As2 Cs2 O6 Zr1 [P-3m1] was studied in r²SCAN shifted to the HSE06 gap, where its onset of direct absorption at 1 per μm equals 4.55 eV, its calculated onset above band gap equals 0.17 eV, its onset of direct absorption at 10 per μm equals 4.90 eV, its direct absorption at 589 nm equals 0.00 per μm and its efficiency of an ideal solar cell 0.5 μm thick by direct absorption equals 0.0 %.
Within r²SCAN, La1 P2 Pd7 [I4/mmm] is found to have an interband ε2 (3 eV) of 13 and an interband ε2 (5 eV) of 9.6.
The 121Sb Mössbauer resonance in Li3 Rb3 Sb2 [R-3m] was studied in r²SCAN+rVV10, where its isomer shift against InSb (Sb) equals 1.11 mm/s, its quadrupole coupling (Sb) equals 0.57 mm/s, its field gradient Vzz (Sb) equals -1.30 ×10²¹ V/m² and its field gradient's asymmetry (Sb) equals 0.00.
Br6 Cd1 Cs2 V1 [Fm-3m] was studied in HSE, where its calculated least direct gap equals 2.51 eV.
sodium tetraamidogallate (NaGa(NH2)4) [P21/c] was studied in HSE, where its calculated least direct gap equals 4.52 eV and its calculated band gap with spin-orbit coupling equals 4.50 eV.
Ag1 La1 Si3 Sr1 [Fmmm] was studied in r²SCAN, where its interband ε2 (0.5 eV) equals 18, its interband ε2 (0.75 eV) equals 18, its interband ε2 (1 eV) equals 16, its interband ε2 (1.25 eV) equals 15, its interband ε2 (1.5 eV) equals 13 and its interband ε2 (2 eV) equals 16.
Within r²SCAN, Ir4 Mn1 Rh1 [C2/m] is found to have a volume of 14.0 Å³/atom.
Ca2 N1 Sb1 Sn1 [P4/mmm] was studied in r²SCAN, where its quadrupole coupling size (N) equals 3.37 MHz and its highest NQR line (N) equals 2.53 MHz.
Within r²SCAN, B1 Ge2 V6 [P-62m] is found to have a mean Bader basin volume (V) of 11.0 Å³, a mean Bader basin volume (Ge) of 18.9 Å³ and a mean Bader basin volume (B) of 11.1 Å³.
Within r²SCAN, Fe3 Rh1 [Fm-3m] is found to have an electrons per atom (filled shells, Fe 3d) of 6.7, a band centre from the Fermi level (filled shells, Fe 3d) of -2.72 eV, an electrons per atom (filled shells, Rh 4d) of 8.4 and a band centre from the Fermi level (filled shells, Rh 4d) of -3.21 eV.
Within HSE, Ag1 Al1 S1 Se1 [Cc] is found to have a calculated least direct gap of 2.69 eV and a calculated band gap with spin-orbit coupling of 2.67 eV.
Ti2AgIn4 [I4/mmm] was studied in r²SCAN, where its energy of formation equals -0.13 eV/atom.
LiBaIrF6 [P312] was studied in r²SCAN, where its mean electron mass equals 9.40 m_e.
Ag2 O6 Ru1 Sr2 [C2/m] was studied in r²SCAN, where its plasma frequency equals 0.84 eV, its rms Fermi velocity equals 1.03 ×10⁵ m/s, its resistivity times mean free path equals 82.3 ×10⁻¹⁶ Ω m², its lowest plasma frequency equals 0.74 eV, its highest plasma frequency equals 0.94 eV and its resistivity times mean free path along best axis equals 65.7 ×10⁻¹⁶ Ω m².
Within HSE, Br6 I1 Np1 [C2/m] is found to have a calculated least direct gap of 1.68 eV.
Within r²SCAN+U, KFeP2O7 [P21/c] is found to have an energy above hull of 0.0 meV/atom and a density of 3.05 g/cm³.
Within r²SCAN+rVV10, Cu1 P1 Rb2 S4 [Fddd] is found to have a mean Bader basin volume (Rb) of 29.1 Å³, a mean Bader basin volume (Cu) of 14.9 Å³, a mean Bader basin volume (P) of 10.1 Å³ and a mean Bader basin volume (S) of 31.7 Å³.
Within r²SCAN+U, Co1 O6 Rb1 Te1 [P312] is found to have an electron density of states mass of 6.7 m_e, an effective density of conduction states at 300 K of 4.3e+20 per cm³, a distance to the next conduction band of its spin of 0.04 eV, a distance to the conduction bottom of the other spin of 0.39 eV, a hole mass of 3.0 m_e and a hole density of states mass of 3.3 m_e.
Within r²SCAN, Sr2Ir2In [C2/c] is found to have a states at the Fermi level per eV per atom of its element (Sr 4d) of 0.22, a states at the Fermi level per eV per atom of its element (Ir 5d) of 0.65, a states at the Fermi level per eV per atom of its element (In 5s) of 0.044 and a states at the Fermi level per eV per atom of its element (In 5p) of 0.52.
39H-SiC [P3m1] was studied in r²SCAN shifted to the HSE06 gap, where its refractive index at long wavelengths equals 2.50, its electronic permittivity equals 6.24, its refractive index at 589 nm equals 2.57, its birefringence at long wavelengths equals 0.037, its birefringence at 589 nm equals 0.045 and its Abbe number equals 31. Experiment gives SiC (moissanite, hexagonal, P63mc) a refractive index of 2.66 (at 589 nm, mean index). Experiment gives SiC (phase not stated) an electronic permittivity of 6.7 (approximate) and a size of the birefringence of 0.043 (single crystal, at 589 nm).
Within r²SCAN, F6 Pd1 Sb1 [Fm-3m] is found to have a states at Fermi level with spin-orbit coupling of 0.13 per eV per atom.
Ba4 Ge1 P4 [P42/nmc] was studied in HSE, where its calculated least direct gap equals 1.05 eV and its calculated band gap with spin-orbit coupling equals 0.96 eV.
Al4 Sr3 Zn1 [Pmmn] was studied in r²SCAN, where its reflectance (450 nm) equals 53 %, its reflectance (550 nm) equals 55 %, its reflectance (633 nm) equals 54 % and its reflectance (650 nm) equals 54 %.
Within r²SCAN+U, H1 Li1 O10 P3 V1 [P2/c] is found to have an electrons per atom (filled shells, V 3d) of 3.0, a band centre from the valence band top (filled shells, V 3d) of -2.18 eV, an electrons per atom (filled shells, H 1s) of 0.4, a band centre from the valence band top (filled shells, H 1s) of -9.12 eV, an electrons per atom (filled shells, P 3p) of 1.0 and a band centre from the valence band top (filled shells, P 3p) of -6.90 eV.